ordered Hf0.5Zr1.5N (Amm2) by r2SCAN → density of states N(E) averaged over approximately E_F ± 0.2 eV 0.425 states/eV per atom
In2CrTeO8 (Cmmm), (010) slab, d_slab = 3.4 Å by r2SCAN (remark: doubtful) → calculated band gap 0.26 eV
hafnium iridium silicide (Hf2IrSi2) (P4/mbm), (100) slab, d_slab = 12.4 Å by r2SCAN → E_surf 2.15 J/m^2
Ca4Bi2AsPO12 (Cm) by r2SCAN (remark: doubtful: two programs disagree under PBEsol) → hole effective mass (harmonic mean over directions) 6.989 m₀